| compound | symmetry | case | functional | remark | result |
|---|---|---|---|---|---|
| NH3 on clean Re(0001) | - | 0.95 intact molecules per nm² | vdW-DF2 | - | min. d(N–Re), adsorbate N to surface Re 2.37 angstrom |
| TiSi2 (Strukturbericht C54), (131) twin boundary, B on Si site | - | substitution at the Si position 2.2 Å out of the GB plane, 1 solute/0.73 nm², a-axis shortest, c-axis longest | DFT (r2SCAN) | not checked against measurements | segregation energy E_seg (zero: solute substituting in bulk TiSi2, negative: bound) -1.08 eV |
| Al2O3 (amorphous, initially bare) after HCl adsorption to a surface coverage of 0.9 per square nanometer | - | lateral cell area of 1.11 nm² | r²SCAN+rVV10 | a rebuilt layer, which a real surface needn't reach; from a provisional projection; one patch of a glass that a learned potential made | average Al-O back-bond ICOHP before surface modification (bonds that stay intact, surface Al that receives 1 added Cl) -6.67 eV; ICOHP_avg,after of retained Al–O back bonds for surface Al coordinated by 1 added Cl -5.71 eV |
| HfZrO4 | Cmmm | interstitial As | G0W0 from r²SCAN + r²SCAN relaxation energies | a lower state may be missing; the guest may have taken a host atom's site; an unsure finite-size correction; the host's gap may be too narrow; not converged with the cell's size; not checked against measurements | ε(5+/3+) − Ev 2.15 eV |
| diamond cubic Si | Fd-3m | As on Si's site next to interstitial C, net spin 1 μB at charge 0 and 0 μB at charge -1 | r²SCAN + one-dimensional multiphonon theory with HSE06 coupling | it has rearranged away from the named sites; other routes probably dominate; such values missed their lab check badly, and real capture can be far faster | direct nonradiative multiphonon electron capture cross section at T = 300 K, initial charge state 0 2.3e-15 cm² |
| gas-phase reaction AlMe2(OtBu) → AlMe2 + OtBu | - | - | PBE0-D3(BJ) | - | Al-O bond distance to the departing ligand in the reactant complex 1.693 angstrom; total WMBO to the leaving ligand 0.83; relaxed force constant of the dissociating bond 386 N/m; q_Bader(leaving ligand) in the reactant -0.85 e; electronic bond dissociation energy without fragment relaxation 485 kJ/mol |
| CHCHCHC* dissociation into CHCHC* and CH* on Pt(111) | - | - | optB88-vdW//rev-vdW-DF2 | the same calculation in rev-vdW-DF2 missed its lab check | forward barrier Ea,fwd, referenced to the adsorbed reactant 1.35 eV |
| InGaZnO4 | P2/m | N on O's site next to Sn on Ga's site, Ga and Zn ordered in rows, charge +1, spin 1/2, on the O site with 2 Ga and 2 Zn at a mean 2.03 Å, about C1 symmetry, nucleus: In with 6 O at 2.13 to 2.25 Å, 3.31 Å from the atom with the most spin | PBEsol on HSE06 geometries | - | ¹¹⁵In nuclear quadrupole coupling constant 155 MHz; Voronoi spin population of the atom -0.001 electrons |